Simulation summary

PBE+D3(BJ) predicts that a two-dimensional (2D) nanosheet of Sb2SeTe2 (remark: doubtful) has an electron affinity of 4.6 eV. HSE06@PBE predicts that a two-dimensional (2D) nanosheet of Sb2Se3 has an electron affinity of 4.3 eV. DFT-PBEsol gives a two-dimensional (2D) nanosheet of GaS an electron affinity of 3.8 eV. DFT-PBE predicts that a two-dimensional (2D) nanosheet of Sc2Ge2Se5 (under an in-plane biaxial strain of -1%) has an electron affinity of 4.7 eV. vdW-DF-cx gives a two-dimensional (2D) nanosheet of MoSSe (under an in-plane biaxial strain of +1%) (remark: doubtful) an electron affinity of 3.9 eV. r2SCAN+rVV10 predicts that a two-dimensional (2D) nanosheet of MoW3S2Se6 (remark: doubtful) has an electron affinity of 4.0 eV. revPBE predicts that a sheet of MoSe2 has an electron affinity of 3.8 eV. DFT-PBEsol gives a sheet of Sb2STe2 (+1.5% biaxial strain in its plane) (remark: doubtful) an electron affinity of 4.2 eV. WC predicts that a sheet of BiSbSe3 has an electron affinity of 5.0 eV. DFT (LDA) gives a sheet of Sb2SSeTe (+4.5% biaxial strain in its plane) (remark: doubtful) an electron affinity of 4.9 eV. DFT (LDA) gives a two-dimensional (2D) nanosheet of SnGeBi4Se8 an electron affinity of 5.1 eV. DFT-r2SCAN predicts that a two-dimensional (2D) nanosheet of H2ZnO2 has an electron affinity of 1.1 eV. DFT-PBEsol gives a two-dimensional (2D) nanosheet of ScSbSeTe2 (remark: doubtful) an electron affinity of 4.0 eV. RPBE predicts that a two-dimensional (2D) nanosheet of BiAsSe2Te (remark: doubtful) has an electron affinity of 4.6 eV. DFT-HSE06 gives a two-dimensional (2D) nanosheet of MoTe2 an electron affinity of 3.7 eV. DFT-PBE gives a two-dimensional (2D) nanosheet of WMoTe4 an electron affinity of 3.7 eV.